Computed values

amorphous SiO2 with 4.1 OH per nm², band of the antisymmetric C-H stretch of CH3 bonded to C (2 modes per cell) at the reacting site after the step O-H* + SiMe3(OEt) → O-SiMe2(OEt)* + CH4, 1.5 nm² cell; rev-vdW-DF2 (remark: not checked against measurements; one small patch, and a learned potential made the glass; the product may have lower forms); IR intensity per cell with the field normal to the surface 5.7 km/mol